Computed values

We ran SevenNet-0 (machine-learned potential) on Ba$_{6}$Sc$_{3}$AlO$_{12}$ (space group Amm2) and found that its bulk modulus B$_{0}$ is 91 GPa.

When a neutral rubidium monovacancy (12-fold site) in Rb$_{5}$H$_{3}$Cl$_{2}$ (space group C2/m) (30-atom supercell) is calculated with r2SCAN, the calculated largest energy gap near the Fermi level is 3.670 eV and the calculated E$_{LUMO}$ − E$_{HOMO}$ is 0.000 eV.